Compound & Symmetry & Method & Absorption of a small sphere in water (400 to 700 nm) [μm²/μm³] & Absorption of a small sphere in water (700 to 1350 nm) [μm²/μm³] \\
\hline
HfRu$_3$Al$_2$ & P4/mmm & r²SCAN & 11 & 11 \\